DFT results

When the gas-phase ion-pair formation e⁻ + ZrEt → Zr⁺ + C2H5⁻ + e⁻ is calculated with r2SCAN-D4//ωB97X-D3(BJ) (remark: not checked against measurements; a ground state's spin is unsure; an atom's spin-orbit lowering may be too small), the thermochemical reaction threshold ΔE(0 K) is 9.18 eV.